Computed values

a-Y2Si2O7, reaction Y-O + H2O → Y-OH + H-O of one molecule with one Y-O bond, at one 2.32 Å bond picked for a low transition state, with the attacked Y bonded to 8 O, and the leaving O to 1 Si and 2 Y at angles of 100° and 163° to the bond, in the product | r2SCAN+rVV10 (remark: a learned potential made the glass; other bonds change too; the attacked bond doesn't fully break) | Bader charge of the attacked Y 2.32 e | Bader charge of the leaving O -1.46 e | Bader charge of the molecule's O -1.36 e | Bader charge of the transferred H 0.63 e
a-Y2O3, reaction Y-O + H2O → Y-OH + H-O of one molecule with one Y-O bond, at one 2.49 Å bond picked as typical, with the attacked Y bonded to 5 O, and the leaving O to 4 Y at angles of 102°, 114° and 115° to the bond, before the molecule comes | r2SCAN+rVV10 (remark: a learned potential made the glass) | Bader charge of the attacked Y 2.18 e | Bader charge of the leaving O -1.48 e